{"compound": "intermetallic Ti₄IrAu₃", "space_group": "P4/mmm, No. 123", "method": "DFT (PBE)", "remark": "doubtful: it includes the strain energy of another functional's geometry", "energy of formation [eV/atom]": -0.42}
{"compound": "hafnium tantalum titanium silicide HfTaTi₂Si₄", "space_group": "Pm, No. 6", "method": "DFT (PBEsol)", "density [g/cm³]": 7.758, "mean distance to the nearest neighbour [Å]": 2.498, "lattice constant a [Å]": 5.044, "lattice constant b [Å]": 3.686, "lattice constant c [Å]": 6.534, "β of the conventional cell [°]": 90.58}